{"compound": "transition state in the aqueous cleavage of the Hf-N bond of HfF3-NH2 (a cluster model of the oxidised surface of a nitride of Hf) by OH⁻", "system": "3 further explicit waters, etchant at 1 mol/L, hydrolysis; at this point: Hf-N breaks", "method": "ωB97M-V/SMD//B3LYP-D4", "Hf-N Wiberg bond order (bond to the leaving group)": 0.15, "intrinsic atomic orbital charge on the central Hf [e]": 1.77, "intrinsic atomic orbital charge on the leaving N [e]": -0.84}